Computed values

hybrid DFT (HSE06) predicts that a (100) slab of ordered Mg₀.₅Zn₀.₅O in P4̄m2 (t_film = 14.6 Å) has a mean distance to the nearest neighbour of 1.942 Å, a distance between the film's outermost nuclei of 12.93 Å and a shortest distance between two atoms of 1.860 Å. r2SCAN-L gives Hf₂ZnC in R3̄m (remark: doubtful: it includes the strain energy of another functional's geometry) a formation energy of -0.66 eV/atom. r2SCAN+SOC gives neutral V_Ag in Ba₆AgN in R3̄ (32 atoms per supercell, pure elements as reference) (remark: doubtful: it includes the strain energy of another functional's geometry) a formation energy of 0.36 eV. DFT-PBEsol gives HgZn₂S₃ in P2₁ (remark: doubtful: it relaxed to a cell whose proportions differ from the given one's by over 8%) a transverse speed of sound in a polycrystal of 2.156 km/s and an elastic Debye temperature of 260.9 K. DFT-PBEsol predicts that Sr_Ba (11-fold site) in Ba₂PN₃ in P1̄ (site fraction 1/12) has a substitution energy of -0.18 eV. WC gives BC₂V₆ in R3̄ (remark: doubtful: it includes the strain energy of another functional's geometry) an energy of mixing from CV2 and BV2 in the P-3m1 structure of 4.133 meV/atom. hybrid DFT (HSE06) predicts that Y_Nb in niobium pentoxide in C2/m (site fraction 1/8) has a lattice constant a of 9.110 Å, a lattice constant b of 6.614 Å, a mean distance from the doped site to its 5 nearest neighbours of 2.182 Å and a change in volume per atom of 12.26 %. SCAN+rVV10 predicts that a (101̄0) slab of KCoCl₃ in P6₃/mmc (t_film = 11.8 Å) has an electron affinity of 3.87 eV. HISS predicts that a (100) slab of calcium carbonate-IIIb (t_film = 8.7 Å) has an electron affinity of 0.77 eV. vdW-DF3-opt2 gives a (010) slab of Sc₂IrCoGa₄ in Amm2 (t_film = 10.2 Å) (remark: doubtful: it includes the strain energy of another functional's geometry) a surface energy of 1.76 J/m2. r2SCAN+SOC gives a neutral Nb-on-As antisite in TiNb2As in P1 (32-atom cell) a density of states within about 0.4 eV of the Fermi level of 0.792 states/eV per atom. MACE-MPA-0 (machine-learned potential) gives a (100) slab of YFeB in P4/nmm (t_film = 12.3 Å) a surface energy of 1.57 J/m2. HISS gives a (112̄0) slab of ordered LiBa₀.₅Sr₀.₅Sb in P3̄m1 (t_film = 12.1 Å) (remark: doubtful: it includes the strain energy of another functional's geometry) a surface energy of 0.63 J/m2. hybrid DFT (HSE06) gives Se_O in cubic antiperovskite Ca₃SnO (site fraction 1/7) a substitution energy of 3.48 eV. DFT (r2SCAN) gives Mn_Sb in Sc₄SbS₃ in P6₃/mmc (site fraction 1/6) (remark: doubtful) a substitution energy of 2.81 eV. DFT-PBEsol gives a (100) slab of CsRbCaCl₄ in I4mm (t_film = 10.6 Å) a surface energy of 0.16 J/m2.